{"compound": "amorphous Ga-Zn oxide (Ga:Zn = 5:1)", "system": "O atom (bonded to 3 Ga; 3.94 Å from the defect) at interstitial H (charge -1; as a hydroxyl; nearest metals Ga at 2.4 Å, Ga at 2.5 Å, Ga at 2.8 Å, Ga at 3.0 Å and Ga at 3.2 Å)", "method": "LAK on r²SCAN geometries", "remark": "such values missed their lab check; a learned potential made the glass; metals trap two of the electrons; includes a lasting rearrangement of the glass", "nuclear quadrupole coupling constant C_Q of ¹⁷O [MHz]": 3.59}